First-principles data

crystal, symmetry, theory, remark, result, lab value
Sc4ZrN4, I4/m, SevenNet-0 (machine-learned potential), -, shear modulus (VRH average) 86.10 GPa; Young's modulus (Voigt–Reuss–Hill average) 222.7 GPa; c11 297.9 GPa; c12 107.7 GPa; c13 122.9 GPa; c33 314.1 GPa, -
CoNi2Ru, I4/mmm, SevenNet-0 (machine-learned potential), -, shear modulus (VRH average) 61.50 GPa; Young's modulus (Voigt–Reuss–Hill average) 169.0 GPa; ω_max(Γ) of the simulation cell 254.5 cm⁻¹; ΔE_mix vs. P4/mmm CoNi3 and P4/mmm CoRu3 11.29 meV/atom; Hill-averaged Poisson ratio 0.374; aggregate compressional wave velocity V_P 5.567 km/s, -
SnVAsO6, P312, PET-OMat-S (machine-learned potential), not the ground state, shear modulus (VRH average) 69.16 GPa; Young's modulus (Voigt–Reuss–Hill average) 182.4 GPa; c11 271.9 GPa; c12 174.6 GPa; c13 105.9 GPa; c33 223.2 GPa, -
scheelite-type yttrium orthovanadate, -, r²SCAN, -, shear modulus (VRH average) 64.64 GPa; Young's modulus (Voigt–Reuss–Hill average) 170.3 GPa; c11 256.9 GPa; c12 127.5 GPa; c13 103.0 GPa, YVO4 (I41/amd): Young's modulus = 133 GPa